Computed values

rev-vdW-DF2//r2SCAN+rVV10 predicts that the reaction N-H* + Ru(tmm)(CO)3 → N-Ru(CO)3(tmm·H)* (Ru(tmm)(CO)3 = tricarbonyl(trimethylenemethane)ruthenium) at a full inhibitor layer of butyltrihydroxysilane (bound by Si(nBu)(OH)3 + NH2* → SiC4H11O3* + NH3; 3.4 per nm²), less one molecule per cell, on a-Si<sub>3</sub>N<sub>4</sub> with 4.3 NH<sub>2</sub>/nm² and 4.3 NH/nm² (1.16 nm² cell) (remark: not checked against measurements; its edge-sharing tetrahedra may be unusually reactive; one patch of a glass that a learned potential made; the reference layer relaxed to a lower form; the slab has a lower form) has a saddle-point energy relative to the isolated reactants of 1.48 eV, an activation barrier relative to the adsorbed state of 2.11 eV, an increase in TS energy caused by the inhibitor, relative to the uninhibited surface, each at its best site of 1.09 eV and a final-state energy with products adsorbed, relative to reactants at infinite separation of 0.88 eV.
r2SCAN+rVV10 predicts that the reaction [C6H5S]* + HfCl4 → Cl* + [C6H5S]HfCl3 at a full inhibitor layer of benzenethiol (bound by PhSH → C6H5S* + ½ H2; 5.4 per nm²), less one molecule per cell, on clean (111) surface of copper (1.48 nm² cell) (remark: not checked against measurements; from a constrained structure, not a true saddle; the products lie above the transition state; the top may be a constrained point on the way into the layer) has a saddle-point energy relative to the isolated reactants of 0.44 eV.
optB88-vdW//r2SCAN+rVV10 gives the reaction HfCl4 → HfCl3* + Cl* at a full inhibitor layer of benzaldehyde (bound by benzaldehyde → C7H5O* + ½ H2; 2.0 per nm²), less one molecule per cell, on bare W(110) (1.48 nm² cell) (remark: not checked against measurements) a saddle-point energy relative to the isolated reactants of -2.52 eV, an activation barrier relative to the adsorbed state of 0.11 eV, an increase in TS energy caused by the inhibitor, relative to the uninhibited surface, each at its best site of -0.08 eV and a final-state energy with products adsorbed, relative to reactants at infinite separation of -2.59 eV.
HSE06-D3(BJ)//r2SCAN+rVV10 predicts that the reaction O-[C3H9Si]* + TiBr4 → O-TiBr3* + [C3H9Si]Br at a full inhibitor layer of (dimethylamino)trimethylsilane (bound by SiMe3(NMe2) + H* → SiC3H9* + C2H7N; 0.7 per nm²) on methylated amorphous SiO2 (a model of SiOCH), with 2.8 Si-CH3 and 1.4 OH per nm² (1.45 nm² cell) (remark: not checked against measurements; one patch of a glass that a learned potential made; the slab may have a lower form) has a saddle-point energy relative to the isolated reactants of 1.23 eV, an activation barrier relative to the adsorbed state of 1.98 eV, a final-state energy with products adsorbed, relative to reactants at infinite separation of -0.50 eV and a reaction energy including product desorption, relative to the separated reactants of -0.13 eV.
optB88-vdW//r2SCAN+rVV10 predicts that the reaction O-H* + Hf(NMe2)4 → O-Hf(NMe2)3* + HNMe2 (Hf(NMe2)4 = tetrakis(dimethylamido)hafnium) at a full inhibitor layer of ethanethiol (bound by EtSH + OH* → C2H5S* + H2O; 3.3 per nm²), less one molecule per cell, on amorphous HfO2 with 6.7 OH per nm² (1.19 nm² cell) (remark: not checked against measurements; an unconfirmed saddle; one patch of a glass that a learned potential made) has a saddle-point energy relative to the isolated reactants of -1.61 eV and an increase in TS energy caused by the inhibitor, relative to the uninhibited surface, each at its best site of 0.40 eV.
r2SCAN+rVV10 predicts that the reaction HfCp(NMe2)3 → C11H22HfN3* + H* (by C-H scission; HfCp(NMe2)3 = (cyclopentadienyl)tris(dimethylamido)hafnium) at a full inhibitor layer of butylphosphonic acid (bound by BuPO3H2 → PC4H10O3* + ½ H2; 5.7 per nm²), less one molecule per cell, on clean (0001) surface of ruthenium (1.57 nm² cell) (remark: not checked against measurements; from a constrained structure, not a true saddle; the reference layer relaxed to a lower form) has a saddle-point energy relative to the isolated reactants of 4.19 eV, an activation barrier relative to the adsorbed state of 4.83 eV and an increase in TS energy caused by the inhibitor, relative to the uninhibited surface, each at its best site of 7.24 eV.
optB88-vdW//r2SCAN+rVV10 predicts that the reaction [C4H9O3P]H* + HfCl4 → [C4H9O3P]HfCl3* + HCl at a full inhibitor layer of butylphosphonic acid (bound by BuPO3H2 + OH* → PC4H10O3* + H2O; 5.4 per nm²), less one molecule per cell, on amorphous Al<sub>2</sub>O<sub>3</sub> with 7.2×10¹⁴ OH/cm² (1.11 nm² cell) (remark: not checked against measurements; one patch of a glass that a learned potential made; the reference layer relaxed to a lower form; the slab has a lower form) has a saddle-point energy relative to the isolated reactants of -0.29 eV and an activation barrier relative to the adsorbed state of 0.63 eV.